First-principles data

| compound | symmetry | theory | remark | ΔE_mix vs. Pm AuPS₂ and Pm AuPSe₂ [meV/atom] |
|---|---|---|---|---|
| Au2P2SeS3 | Cm | MS-B86bl | doubtful: it includes the strain energy of another functional's geometry | 20.85 |
| Au₂P₂Se₃S | Cm | rVV10 | doubtful: the cell and its end members may not have kept one structure | 14.95 |
| AuPSeS | P1 | vdW-DF-cx | doubtful: it includes the strain energy of another functional's geometry | 1.344 |